magnesium oxide (MgO) in Fm-3m, (Na_Mg + Na_Mg) complex, charge -1, spin 1/2, about C2v symmetry, nucleus: Mg with 6 O at 2.07 to 2.19 Å, 2.19 Å from the atom with the most spin, mean of 2 alike
functional: r2SCAN on HSE06 geometries
remark: HSE06, which gave the structure, may spread the hole too far
²⁵Mg quadrupolar coupling constant CQ: 2.93 MHz
local spin population from Voronoi analysis: -0.004 electrons